Calculated properties

r2SCAN+U predicts that cubic V$_{2}$SiO$_{4}$ (No. 227) has a net magnetic moment of 0.0 μB per atom. DFT-r2SCAN predicts that MgPdAl (Pnma) has a net magnetic moment of 0.0 μB per atom. DFT-r2SCAN predicts that Cu2TiSe3 (C2/m) has a net magnetic moment of 0.0 μB per atom. r2SCANh predicts that tetragonal Mg$_{8}$BeZn$_{7}$Si$_{16}$As$_{32}$ (No. 82) has a net magnetic moment of 0.0 μB per atom. DFT-r2SCAN gives tetragonal YPd$_{5}$Al$_{2}$ (No. 139) a net magnetic moment of 0.0 μB per atom. r2SCAN+rVV10 predicts that cubic Nb$_{3}$Zn$_{3}$N (No. 227) has a net magnetic moment of 0.0 μB per atom. DFT-r2SCAN gives hexagonal Sc$_{3}$Tl (No. 194) a net magnetic moment of 0.5 μB per atom. DFT-r2SCAN predicts that Pd3Ag (I4/mmm) (remark: the magnetic order is undecided) has a net magnetic moment of 0.2 μB per atom. DFT-r2SCAN gives monoclinic LuWO$_{4}$ (No. 13) a net magnetic moment of 0.0 μB per atom. DFT-r2SCAN gives orthorhombic GdRu$_{2}$Si (No. 63) (remark: the magnetic order is undecided) a net magnetic moment of 0.0 μB per atom. DFT-r2SCAN gives orthorhombic Mg$_{3}$NbRh$_{4}$ (No. 47) a net magnetic moment of 0.0 μB per atom. DFT-r2SCAN gives BaCu9Ga4 (I4/mcm) a net magnetic moment of 0.0 μB per atom. DFT-r2SCAN predicts that tetragonal LaMg$_{4}$Rh$_{2}$ (No. 136) has a net magnetic moment of 0.0 μB per atom. DFT-r2SCAN predicts that tetragonal HfTaN$_{2}$ (No. 123) has a net magnetic moment of 0.0 μB per atom. DFT-r2SCAN predicts that trigonal NiAl$_{35}$As$_{36}$ (No. 164) has a net magnetic moment of 0.0 μB per atom. DFT-r2SCAN gives C$_{4}$MnSc$_{3}$ (No. 71) a net magnetic moment of 0.0 μB per atom. DFT-r2SCAN predicts that hexagonal Ti$_{6}$BAs$_{2}$ (No. 189) has a net magnetic moment of 0.0 μB per atom. DFT-r2SCAN predicts that NbCuSi2 (P4/nmm) has a net magnetic moment of 0.0 μB per atom. DFT-r2SCAN gives clinopyroxene MgFeSi2O6 (C2/c) (remark: the magnetic order is undecided) a net magnetic moment of 0.4 μB per atom. DFT-r2SCAN gives monoclinic Zr$_{3}$CoGa$_{3}$ (No. 12) a net magnetic moment of 0.0 μB per atom. DFT-r2SCAN gives hexagonal Gd$_{3}$Pd$_{2}$Tl$_{3}$ (No. 189) a net magnetic moment of 0.0 μB per atom. DFT-r2SCAN predicts that cubic Sc$_{12}$Co$_{6}$Te (No. 204) has a net magnetic moment of 0.1 μB per atom. DFT-r2SCAN predicts that rhombohedral ZnAlSbS (No. 160) has a net magnetic moment of 0.0 μB per atom. r2SCAN+rVV10 gives TaNb2W2 (Cmcm) a net magnetic moment of 0.0 μB per atom. DFT-r2SCAN gives MgPd14In (P4/mmm) a net magnetic moment of 0.0 μB per atom. r2SCAN+U gives orthorhombic Mn$_{2}$V$_{3}$O$_{8}$ (No. 29) a net magnetic moment of 1.0 μB per atom. DFT-PBEsol predicts that hexagonal CaAcIn (No. 194) has a net magnetic moment of 0.0 μB per atom. DFT-r2SCAN gives Cu2HfSe3 (C2/m) a net magnetic moment of 0.0 μB per atom. r2SCAN+rVV10 gives orthorhombic LaAu$_{3}$Si$_{2}$ (No. 63) a net magnetic moment of 0.0 μB per atom. r2SCAN+rVV10 gives orthorhombic PbBi$_{3}$S$_{6}$ (No. 36) a net magnetic moment of 0.0 μB per atom. DFT-r2SCAN predicts that monoclinic Ba$_{2}$FeO$_{4}$ (No. 14) has a net magnetic moment of 0.0 μB per atom. r2SCANh gives triclinic In$_{24}$Al$_{7}$SbN$_{32}$ (No. 1) a net magnetic moment of 0.0 μB per atom.